Computed values

Crystal & Space group & System & Theory & Remark & Specific surface energy [J/m2] \\
\hline
NaCl-type InSe & - & (110) surface plane, 10.5 Å film & PW91 & doubtful: it includes the strain energy of another functional's geometry & 0.22 \\
tetragonal WSi₂ & - & (101) surface plane, 12.0 Å film & PBEsol & doubtful: it includes the strain energy of another functional's geometry & 2.45 \\
β-CoAl & - & (110) surface plane, 6.0 Å film & MACE-MPA-0 (machine-learned potential) & - & 2.09 \\
CoAg & #166 & (11-20) surface plane, 4.1 Å film & PBE & - & 1.17 \\
In2GaP2As & Imm2 & (010) surface, 18.4 Å film & r2SCAN & - & 0.75 \\
MoAs₂ & #12 & (100) surface plane, 11.9 Å film & PBEsol & - & 1.35 \\
CsI & Fm-3m & (001) surface, 11.4 Å film & PBE & doubtful: it includes the strain energy of another functional's geometry & 0.06 \\
LaTiSi2 & Pmn21 & (110) surface, 10.1 Å film & LDA & doubtful: it includes the strain energy of another functional's geometry & 1.25 \\
ordered Sc₀.₇₅In₀.₂₅N & #166 & (11-20) surface plane, 6.5 Å film & PET-OMAD-S (machine-learned potential) & - & 2.34 \\
In4GaP5 & R3m & (11-20) surface, 6.1 Å film & PET-OMat-S (machine-learned potential) & - & 0.61 \\
Fe₂S₃ & #167 & (0001) surface plane, 7.0 Å film & PBE & doubtful & 0.63 \\
NiIn₂ & #140 & (101) surface plane, 6.3 Å film & r2SCAN & doubtful: it includes the strain energy of another functional's geometry & 0.81 \\
TiNi₃Al₂ & #164 & (11-20) surface plane, 6.1 Å film & MEAM (force field) & - & 1.90 \\
Ta₃CN₂ & #38 & (010) surface plane, 13.5 Å film & PET-MAD-S 1.6 (machine-learned potential) & - & 3.50 \\
eta-AuSn₄ & #68 & (001) surface plane, 10.0 Å film & PBE & - & 0.41 \\
YSc₄N₅ & #12 & (100) surface plane, 4.6 Å film & PBEsol & - & 3.34 \\
Bi2O2Te & I4/mmm & (101) surface, 11.5 Å film & MACE-MPA-0 (machine-learned potential) & - & 0.41 \\
ordered In₀.₂Ga₀.₈As & #160 & (11-20) surface plane, 8.3 Å film & PBE & - & 0.49 \\
PtIn2 & Fm-3m & (111) surface, 3.7 Å film & PBE & - & 0.65 \\
Hf₂TiCN₂ & #156 & (11-20) surface plane, 4.7 Å film & r2SCAN & - & 3.44 \\
TlGaTe₂ & #140 & (101) surface plane, 10.5 Å film & LDA & doubtful: it includes the strain energy of another functional's geometry & 0.45 \\
Si₂CGe & #156 & (11-20) surface plane, 5.2 Å film & PBE & - & 0.53 \\
Li₅Mg & #189 & (10-10) surface plane, 9.1 Å film & PBEsol & - & 0.55 \\
NbP & #109 & (110) surface plane, 4.7 Å film & LDA & doubtful: it includes the strain energy of another functional's geometry & 2.42 \\